Calculated properties

Task: estimate the r²SCAN shifted to the HSE06 gap result for LuO7Si2Y in #5.
Answer: direct absorption onset at α = 1 μm⁻¹ 7.19 eV, calculated optical absorption onset relative to Eg 0.63 eV, direct absorption onset at α = 10 μm⁻¹ 7.77 eV, α_direct at λ = 589 nm 0.00 per μm and ideal solar cell efficiency η (thickness L = 0.5 μm, direct absorption) 0.0 %

Q: What does r²SCAN shifted to the HSE06 gap give for MgO6Ta2 in #60?
A: The direct absorption onset at α = 1 μm⁻¹ is 5.95 eV, the calculated optical absorption onset relative to Eg is 0.16 eV, the direct absorption onset at α = 10 μm⁻¹ is 6.08 eV, the α_direct at λ = 589 nm is 0.00 per μm and the ideal solar cell efficiency η (thickness L = 0.5 μm, direct absorption) is 0.0 %.

Task: estimate the r²SCAN shifted to the HSE06 gap result for RbTlNpF6 in P-31c.
Answer: direct absorption onset at α = 1 μm⁻¹ 6.37 eV, calculated optical absorption onset relative to Eg 2.23 eV, direct absorption onset at α = 10 μm⁻¹ 6.66 eV, α_direct at λ = 589 nm 0.00 per μm and ideal solar cell efficiency η (thickness L = 0.5 μm, direct absorption) 0.0 %

Task: estimate the r²SCAN+rVV10 shifted to the HSE06 gap result for ClHSZr in #160.
Answer: direct absorption onset at α = 1 μm⁻¹ 3.09 eV, calculated optical absorption onset relative to Eg 0.10 eV, direct absorption onset at α = 10 μm⁻¹ 3.13 eV, α_direct at λ = 589 nm 0.00 per μm and ideal solar cell efficiency η (thickness L = 0.5 μm, direct absorption) 3.5 %